Q: What does r2SCAN give for Nb self-diffusion along the Σ3 (112)[1-10] symmetric tilt grain boundary in bcc Nb (remark: this method missed its lab check)?
A: The Nb vacancy migration energy along [1-10] is 0.61 eV, the Nb vacancy migration energy along [11-1] is 0.40 eV and the Nb SIA migration energy along [11-1] is 0.00 eV.